monoclinic CdHgSeTe3Zn2 [Cm, no. 8] by DFT-HSE06 → volume 30.5 Å³/atom
tetragonal BaGaPt [P4/nmm, no. 129], (100) surface plane, 9.3 Å thick film by DFT-r2SCAN → work function 2.76 eV
tetragonal Ga2LaPdPt [P4/nmm, no. 129], (100) surface plane, 6.5 Å thick film by HSE12s → calculated band gap 0.00 eV
trigonal S5Se5Sn3Zr2 [P3m1, no. 156], neutral Zr-site vacancy (next to 6 S), vs. pure elements, 45 atoms/cell by rVV10 → formation energy 7.68 eV
Mn5Si3-type Si3Y5, Y-site Na (15-fold site), 1 out of 20 by r2SCAN+SOC → substitution energy 1.74 eV
monoclinic As3In5P2 [C2, no. 5], (100) surface plane, 19.0 Å thick film by PET-MAD-S 1.6 (machine-learned potential) → surface energy 0.95 J/m2
Ga2Al2AsSb3 [Pmm2], neutral Al vacancy, 32-atom cell, from the pure elements by PET-OMat-S (machine-learned potential) → formation energy 2.38 eV
hexagonal FeNi2 [P-62m, no. 189], (10-10) surface plane, 11.7 Å thick film by EAM (force field) → surface energy 1.51 J/m2
K2AgAuS2 [C2/m], (010) surface, 9.5 Å film by HISS → ionization potential 5.33 eV
orthorhombic GaGeSrZn2 [Fmm2, no. 42] by DFT-PBEsol → volume 19.6 Å³/atom
tetragonal AlIr2Mo [P4/mmm, no. 123] by DFT-r2SCAN → lattice constant a 2.836 Å, lattice constant c 7.005 Å, density 14.95 g/cm³, mean distance to the nearest neighbour 2.622 Å, shortest distance between two atoms 2.580 Å
Ca2CoTeO6 [P21/c], (010) surface, 8.4 Å film by r2SCAN+rVV10 → electron affinity 4.87 eV
cubic CuGaGe [F-43m, no. 216], (110) surface plane, 4.1 Å thick film by HISS+SOC (remark: doubtful: it includes the strain energy of another functional's geometry) → surface energy 0.81 J/m2
monoclinic AsBaF [C2/m, no. 12], (010) surface plane, 6.7 Å thick film by DFT-PBEsol → calculated band gap 0.34 eV
Pd2In3 [P-3m1], Re substituting for Pd, 1 in 12 by DFT-PBEsol (remark: doubtful) → substitution energy 2.81 eV
hexagonal OSc3Zn [P6_3/m, no. 176], O-site C, 1 out of 6 by DFT-r2SCAN → substitution energy 4.69 eV
monoclinic CuMg11Y [C2/m, no. 12] by MS-B86bl (remark: doubtful: it includes the strain energy of another functional's geometry) → formation energy -0.03 eV/atom
orthorhombic AsBiSr [Cmcm, no. 63], neutral Bi-site vacancy, 30-atom host supercell by DFT-r2SCAN → mean outward shift of the defect site's first shell of neighbours -0.072 Å
CoHfF6 [Fm-3m], Cr substituting for Co, 1 in 4 by r2SCAN+rVV10 (remark: doubtful: the run may have ended in a false, metastable or unconverged electronic or spin state) → substitution energy -2.27 eV
triclinic Al4Ga4Mg5 [P-1, no. 2], neutral Ga-site vacancy, 26-atom host supercell by DFT-PBEsol → density of states within about 0.4 eV of the Fermi level 0.413 states/eV per atom
SbNSe [P21/c] by r2SCAN+D3(BJ) (remark: doubtful: it includes the strain energy of another functional's geometry) → formation energy -0.07 eV/atom
tetragonal Rh5W4Zn [P4/mmm, no. 123], (101) surface plane, 5.4 Å thick film by DFT-r2SCAN → density of states within about 0.2 eV of the Fermi level 0.887 states/eV per atom
AlCo2Si, slab model of the (110) surface, thickness ≈ 8 Å, indices referred to the ordered cell, Zn substituted for the outermost Al by DFT-PBEsol → work function 4.92 eV
monoclinic MoNb2Te6 [C2/m, no. 12], isolated sheet, number of layers: 1 by rev-vdW-DF2 → density of states within about 0.2 eV of the Fermi level 0.397 states/eV per atom
hexagonal AsCrPd [P-62m, no. 189], (10-10) surface plane, 16.8 Å thick film by DFT-PBEsol → density of states within about 0.2 eV of the Fermi level 0.505 states/eV per atom, spin polarisation near the Fermi level 23.64 %, largest spin moment on one atom 3.381 μB
rhombohedral Ba2IP [R-3m, no. 166], (11-20) surface plane, 4.7 Å thick film by vdW-DF-C09 → electron affinity 0.65 eV
TiTa2Nb6 [C2/m] by DFT-r2SCAN → lattice constant a 13.65 Å, lattice constant b 4.667 Å, lattice constant c 5.443 Å
6H-Ba4O9Ta2 [P6_3/m, no. 176], O-site Se (4-fold site), 1 out of 18 by DFT-HSE06 → substitution energy 2.39 eV
InGaSe2 [C2/m] by r2SCAN+D4 (remark: doubtful: it includes the strain energy of another functional's geometry) → formation energy -0.65 eV/atom
FeCo2PtN [P4/mmm], neutral Fe-on-Pt antisite, 30-atom cell by HISS → net spin moment of the cell 44.66 μB, largest spin moment on one atom 3.256 μB
MgZn3Se3Te [P3m1], Sb substituting for Te, 1 in 4 by GAM (remark: doubtful: the moment doesn't fit the electron count, so bands are partly filled on this k-mesh) → net spin moment of the cell 0.558 μB, largest spin moment on one atom 0.116 μB
Ti6As2O [C2/m] by DFT (LDA) (remark: doubtful: it includes the strain energy of another functional's geometry) → formation energy -1.29 eV/atom